Interstitial Pt in α-quartz SiO2 (P3221) (charge +1, spin 1/2, about C2 symmetry, nucleus: O with 2 Si at 1.61 to 1.63 Å, 2.67 Å from the atom with the most spin, mean of 2 alike) was studied in HSE06, where its net p spin on the atom (in its PAW sphere) equals 0.013 electrons. Within HSE06, N on O's site next to a vacancy of O in Si2N2O (Cmc21) (charge +2, spin 1/2, about Cs symmetry, nucleus: N with 2 Si at 1.68 Å, part of the defect and with the most spin) is found to have a net p spin on the atom (in its PAW sphere) of 0.517 electrons. Within HSE06, a complex of Si on the Hf site and N at an interstitial site in baddeleyite-type hafnium oxide (charge 0, spin 1/2, about C1 symmetry, nucleus: O with 1 Si at 1.85 Å and 3 Hf at 2.21 to 2.49 Å, 2.68 Å from the atom with the most spin) (remark: this charge is never the stable one) is found to have a net p spin on the atom (in its PAW sphere) of 0.009 electrons. C on Al's site next to interstitial O in α-Al2O3 (R-3c) (charge 0, spin 1/2, about C1 symmetry, nucleus: O with 4 Al at 1.82 to 2.08 Å, 2.23 Å from the atom with the most spin) was studied in HSE06 (remark: this charge is never the stable one), where its net p spin on the atom (in its PAW sphere) equals 0.047 electrons. Within HSE06, a complex of F on the O site and H at an interstitial site in monoclinic ordered Hf₀.₅Zr₀.₅O₂ (Pc, no. 7) (polar orthorhombic phase, Hf and Zr in alternate (001) planes, charge -1, spin 1/2, on the O site with 1 Hf and 2 Zr at a mean 2.11 Å, about C1 symmetry, nucleus: O with 2 Hf at 2.04 to 2.08 Å, 1 Zr at 2.17 Å and 1 H at 2.32 Å, 3.38 Å from the atom with the most spin) (remark: this charge is never the stable one) is found to have a net p spin on the atom (in its PAW sphere) of 0.018 electrons. Sb on the N site in β-silicon nitride (charge +1, spin 1/2, on the N site with 3 Si at a mean 1.74 Å, about Cs symmetry, nucleus: N with 3 Si at 1.68 to 1.73 Å, 3.57 Å from the atom with the most spin) was studied in HSE06 (remark: this charge is never the stable one), where its net p spin on the atom (in its PAW sphere) equals 0.011 electrons.